Calculations on a (10-10) film of NbN (about 10 Å thick, with Hf for the outermost Nb) with r2SCAN meta-GGA yield a work function φ of 4.01 eV.
With r2SCAN meta-GGA, we obtain for Li4Zn4As3P in #215 a calculated band gap E_g of 1.37 eV.
Calculations on a (0 1 0)-oriented surface of TaNb in #65 (13.9 Å thin film) with GGA-PBE yield a work function φ of 4.80 eV.
With rigid-ion Morse (force field), we obtain for a (0 0 1)-oriented surface of theta-aluminum oxide in #12 (16.5 Å thin film) a surface formation energy of 2.47 J/m2. Experiment gives Al2O3 (phase not stated) a mean surface energy of 0.905 J/m² (polycrystal).
With HSE06 hybrid DFT, we obtain for a neutral Ge-site vacancy in SnGeO4 in #65 (24 atoms per supercell) a calculated largest energy gap near the Fermi level of 1.180 eV, a calculated energy of the lowest unoccupied state relative to the highest occupied state of 0.000 eV, a net spin magnetisation per cell of 4 μ_B and a maximum spin magnetic moment on a single atom of 0.585 μ_B.
With PET-MAD-S 1.6 (machine-learned potential), we obtain for AlN in F-43m a ΔE_f of -1.63 eV atom⁻¹. Experimentally, AlN (P63mc) has a formation enthalpy of -1.66 eV/atom (298 K).
Calculations on KLiTaNbO6 in #146 with GGA-PBE yield a unit-cell edge length a of 5.638 Å, a unit-cell edge length c of 14.17 Å, a theoretical density of 5.311 g/cm³, a ⟨d_NN⟩ of 1.999 Å and a mean nearest-neighbour (NN) distance of potassium for a coordination number of 3 of 2.749 Å.
With MACE-MPA-0 (machine-learned potential), we obtain for an Ag-on-Cu substitution in chalcopyrite copper gallium selenide in #122 (1-in-8 replacement) a substitution energy of 0.25 eV.
Calculations on a (11-20)-oriented surface of Cd2HgSeTe2 in #156 (6.7 Å thin film) with HSE06 hybrid DFT yield a conduction band minimum below the vacuum level of 3.76 eV.
With GGA-PBE, we obtain for a (11-20)-oriented surface of In4AlP2As3 in #160 (4.2 Å thin film) a surface formation energy of 0.39 J/m2.
With GGA-PBE, we obtain for a P-on-S substitution (next to 1 Sn and 2 Ti) in a sheet of TiSnS4 (at an equibiaxial in-plane strain of -3%, 1 of every 24 replaced) a unit-cell edge length a of 3.446 Å, a b-axis length of 6.117 Å, a geometric thickness (center to center of the outermost atoms) of 3.426 Å, a ⟨d_NN⟩ (dopant site, 3-fold coordination) of 2.393 Å and a relative change in area per atom of 0.000 %.
Calculations on a (11-20)-oriented surface of hexagonal cadmium telluride (9.2 Å thin film) with GGA-PBEsol yield a conduction band minimum below the vacuum level of 3.77 eV. As measured, CdTe (F-43m) has an electron affinity of 4.28 eV (p-type).